Relaxed structures from a DFT study of one Zr atom on free-standing pristine monolayer 1T-PtS2

They can include metastable forms and reference structures, such as a clean host or a free molecule. Learned potentials proposed many of the starting structures, and made any amorphous part.

A slab (Pt16S32Zr, net moment 2 μB), relaxed in r2SCAN+rVV10:
49
Lattice="14.0943 0 0 -7.0471 12.206 0 0 0 16" pbc="T T F"
S 1.14 2.724 6.308
S -4.129 11.851 6.307
S 4.523 2.624 6.396
S 2.686 5.654 6.496
S -0.818 11.723 6.495
S 8.088 2.576 6.626
S -0.916 5.582 6.579
S 6.265 5.734 6.625
S -2.682 8.64 6.578
S 0.852 8.641 6.603
S 9.712 5.619 6.663
S 11.494 2.441 6.82
S 4.375 8.678 6.756
S 7.851 8.751 6.82
S 2.646 11.674 6.756
S 6.057 11.646 7.01
Pt 2.808 1.633 7.61
Pt 6.219 1.569 7.727
Pt 0.917 4.6 7.747
Pt 4.457 4.619 7.727
Pt -2.615 10.719 7.746
Pt -0.92 7.618 7.83
Pt -0.745 1.613 7.894
Pt -2.628 4.573 7.903
Pt 7.967 4.612 7.889
Pt 2.582 7.593 7.875
Pt -4.411 7.661 7.903
Pt 0.809 10.664 7.874
Pt -6.033 10.771 7.894
Pt 9.667 1.496 8.034
Pt 6.119 7.642 8.033
Pt 4.143 10.541 8.18
S 4.472 0.565 8.942
S 2.715 3.609 8.943
S 6.164 3.571 9.031
S 7.793 0.496 9.13
S 1.18 0.693 9.083
S -0.769 3.618 9.073
S 4.316 6.519 9.13
S -2.644 6.623 9.107
S 0.823 6.572 9.08
S -4.309 9.749 9.072
S -0.956 9.651 9.079
S 9.694 3.586 9.194
S 7.942 6.621 9.193
S 2.355 9.509 9.271
Zr 6.176 11.715 9.611
S 10.844 0.199 9.693
S 5.582 9.309 9.693

A slab (Pt16S32Zr), relaxed in r2SCAN+rVV10:
49
Lattice="14.0943 0 0 -7.0471 12.206 0 0 0 16" pbc="T T F"
S 1.16 2.707 6.155
S 4.506 2.606 6.34
S 2.745 5.656 6.341
S -0.902 5.593 6.409
S 6.213 5.625 6.417
S -2.651 8.643 6.44
S -4.418 11.684 6.407
S 8.006 2.525 6.49
S 11.401 2.461 6.535
S 9.715 5.585 6.474
S 0.877 8.665 6.459
S 4.425 8.723 6.491
S 7.931 8.675 6.473
S -0.868 11.688 6.457
S 6.069 11.698 6.534
S 2.646 11.702 6.608
Pt -0.765 1.594 7.456
Pt 2.704 1.569 7.575
Pt 0.946 4.611 7.577
Pt 4.459 4.611 7.633
Pt 6.165 1.533 7.674
Pt -2.633 4.566 7.721
Pt 7.95 4.577 7.706
Pt -4.402 7.632 7.702
Pt -0.886 7.621 7.682
Pt 2.646 7.628 7.678
Pt 6.175 7.652 7.707
Pt -6.173 10.697 7.718
Pt -2.653 10.682 7.681
Pt 0.854 10.667 7.763
Pt 9.641 1.52 7.867
Pt 4.374 10.646 7.866
S 2.682 3.585 8.818
S 4.395 0.531 8.896
S 6.167 3.567 8.924
S -2.636 6.613 8.938
S 0.893 6.594 8.899
S 4.41 6.612 8.925
S 7.922 6.611 8.944
S -4.402 9.672 8.937
S 7.801 0.501 9.026
S 0.933 0.554 8.953
S -0.821 3.583 8.957
S 9.714 3.591 9.04
S -0.922 9.642 8.956
S 2.572 9.563 9.027
S 6.204 9.672 9.039
S 10.769 0.124 9.606
Zr 12.825 1.3 9.845

A slab (Pt16S32Zr, net moment 2 μB), relaxed in r2SCAN+rVV10:
49
Lattice="14.0943 0 0 -7.0471 12.206 0 0 0 16" pbc="T T F"
S 11.185 2.716 6.307
S 2.359 11.842 6.307
S 7.802 2.616 6.397
S 9.64 5.647 6.496
S -0.951 11.715 6.495
S 4.238 2.569 6.626
S -0.852 5.574 6.579
S 6.061 5.726 6.626
S -2.621 8.633 6.603
S 0.913 8.631 6.579
S 2.613 5.611 6.663
S 0.831 2.433 6.821
S 4.475 8.744 6.821
S 7.95 8.67 6.757
S -4.415 11.667 6.757
S 6.268 11.639 7.01
Pt 9.518 1.625 7.609
Pt 6.107 1.561 7.727
Pt 7.868 4.611 7.727
Pt 11.408 4.592 7.747
Pt 0.846 10.71 7.747
Pt -0.849 7.61 7.83
Pt 13.071 1.606 7.895
Pt 0.86 4.565 7.903
Pt 4.358 4.604 7.889
Pt -4.351 7.586 7.875
Pt 2.642 7.653 7.903
Pt -2.579 10.656 7.875
Pt 4.263 10.763 7.895
Pt 2.659 1.489 8.034
Pt 6.206 7.634 8.034
Pt -5.912 10.534 8.181
S 7.854 0.557 8.942
S 9.611 3.6 8.943
S 6.162 3.563 9.032
S 4.533 0.488 9.13
S 11.144 0.685 9.085
S -1 3.61 9.073
S 8.01 6.51 9.13
S -2.592 6.563 9.08
S 0.874 6.615 9.107
S -0.814 9.643 9.08
S 2.54 9.741 9.073
S 2.631 3.578 9.194
S 4.383 6.613 9.194
S -4.125 9.502 9.271
Zr 6.149 11.707 9.611
S 1.483 0.191 9.693
S 6.743 9.301 9.693

A slab (Pt16S32Zr, net moment 2 μB), relaxed in r2SCAN+rVV10:
49
Lattice="14.0943 0 0 -7.0471 12.206 0 0 0 16" pbc="T T F"
Pt -0.883 2.295 6.289
S 1.294 2.73 6.625
S 11.034 2.731 6.624
S 4.412 2.513 6.949
S 7.916 2.513 6.948
S -0.883 5.575 6.937
S 6.164 5.608 6.944
S 6.165 11.488 6.873
S 2.658 5.622 6.952
S 9.671 5.622 6.952
S -2.649 8.632 6.991
S 0.883 8.632 6.991
S 4.402 8.667 7.015
S 7.927 8.667 7.015
S -4.407 11.652 6.994
S -0.883 11.668 6.991
S 2.642 11.652 6.994
Pt 2.674 1.507 8.189
Pt 6.164 1.504 8.222
Pt 9.655 1.508 8.189
Pt 0.912 4.566 8.155
Pt 4.411 4.568 8.185
Pt 7.917 4.568 8.185
Pt 11.416 4.566 8.155
Pt -0.883 7.602 8.22
Pt 2.642 7.617 8.238
Pt 6.164 7.617 8.234
Pt 9.686 7.617 8.238
Pt -2.64 10.656 8.247
Pt 0.874 10.657 8.247
Pt 4.391 10.652 8.285
Pt 7.938 10.651 8.285
Zr 13.212 1.16 8.545
S 6.164 3.549 9.443
S 2.653 3.551 9.418
S 9.676 3.551 9.418
S 4.407 0.497 9.484
S 7.922 0.497 9.484
S -0.883 3.601 9.455
S -2.632 6.574 9.464
S 0.866 6.574 9.464
S 4.408 6.579 9.464
S 7.921 6.579 9.464
S -4.383 9.636 9.52
S -0.883 9.636 9.495
S 2.618 9.636 9.52
S 6.164 9.627 9.533
S 1.139 0.41 9.711
S 11.19 0.41 9.71

A slab (Pt16S32Zr, net moment 2 μB), relaxed in r2SCAN+rVV10:
49
Lattice="14.0943 0 0 -7.0471 12.206 0 0 0 16" pbc="T T F"
S 1.118 2.675 5.953
S 4.409 8.375 5.953
S 4.431 2.522 6.105
S 2.658 5.586 6.093
S 6.198 5.581 6.105
S -2.631 8.639 6.138
S 7.941 8.646 6.122
S -4.399 11.686 6.121
S 6.144 11.71 6.138
S -0.883 5.574 6.162
S 9.719 5.577 6.178
S 0.897 8.658 6.162
S -0.851 11.681 6.177
S 8.043 2.477 6.25
S 11.386 2.474 6.376
S 2.669 11.789 6.376
Pt 2.693 1.547 7.337
Pt -0.806 1.59 7.321
Pt 4.43 4.563 7.335
Pt 6.174 7.574 7.338
Pt 4.386 10.584 7.324
Pt 6.177 1.51 7.409
Pt 0.917 4.584 7.365
Pt 7.946 4.575 7.409
Pt -4.394 7.627 7.389
Pt -0.873 7.624 7.398
Pt 2.655 7.594 7.365
Pt -6.152 10.672 7.373
Pt -2.636 10.672 7.389
Pt -2.637 4.58 7.465
Pt 0.881 10.674 7.466
Pt 9.646 1.551 7.736
S 4.409 0.5 8.64
S -0.815 3.555 8.639
S 2.681 3.564 8.589
S 6.168 3.559 8.635
S 4.42 6.576 8.589
S 7.938 6.611 8.64
S 2.679 9.608 8.64
S -4.401 9.661 8.627
S 0.921 0.501 8.66
S -2.633 6.636 8.655
S 0.883 6.611 8.656
S -0.898 9.642 8.655
S 6.192 9.632 8.66
S 7.795 0.466 8.785
S 9.66 3.697 8.784
Zr 5.353 12.168 9.056
S 10.604 1.002 10.047

A slab (Pt16S32Zr, net moment 2 μB), relaxed in r2SCAN+rVV10:
49
Lattice="14.0943 0 0 -7.0471 12.206 0 0 0 16" pbc="T T F"
S 6.138 11.494 5.742
S 11.367 2.543 5.764
S 9.52 5.669 5.803
S 7.935 2.506 5.928
S 0.921 2.565 5.938
S -0.846 5.555 5.924
S 6.127 5.578 5.917
S -2.656 8.625 5.931
S 4.379 8.646 5.949
S 7.9 8.624 5.912
S 4.365 2.513 5.969
S 2.627 5.579 5.965
S 0.871 8.628 5.956
S -4.419 11.689 5.963
S -0.892 11.665 5.952
S 2.625 11.667 5.95
Pt 11.453 4.54 7.039
Zr 13.096 1.306 7.206
Pt 2.629 1.497 7.241
Pt 6.158 1.504 7.186
Pt 9.691 1.502 7.174
Pt 0.88 4.562 7.215
Pt 4.382 4.554 7.206
Pt 7.911 4.561 7.15
Pt -0.895 7.595 7.175
Pt 2.626 7.613 7.21
Pt 6.145 7.607 7.173
Pt 9.665 7.607 7.16
Pt -2.657 10.653 7.197
Pt 0.867 10.658 7.205
Pt 4.389 10.67 7.209
Pt 7.906 10.658 7.179
S 7.927 0.507 8.433
S 6.162 3.537 8.432
S 9.725 3.567 8.352
S -2.661 6.52 8.355
S 0.854 6.585 8.45
S 4.397 6.592 8.446
S 7.907 6.584 8.401
S -4.436 9.64 8.427
S -0.901 9.628 8.444
S 6.158 9.632 8.436
S 2.645 9.651 8.448
S 4.41 0.483 8.453
S 2.628 3.533 8.483
S 0.99 0.397 8.618
S 11.267 0.408 8.668
Pt -1.022 3.63 8.796
S 0.28 2.748 10.258
